{"compound": "Ca3Ni2Sn7", "space_group": "Cmmm, no. 65", "method": "r2SCAN+rVV10", "formation energy from the elements [eV per atom]": -0.5}
{"compound": "TaCo5", "space_group": "Cmmm", "method": "r2SCAN+rVV10", "formation energy from the elements [eV per atom]": 0.0}
{"compound": "GaSb-I", "method": "r2SCAN+rVV10", "volume per atom [A^3/atom]": 28}
{"compound": "inverse Heusler Fe2CoGa", "method": "OFR2", "ρ [g/cm^3]": 8.81, "N(E_F) [per eV per atom]": 0.87}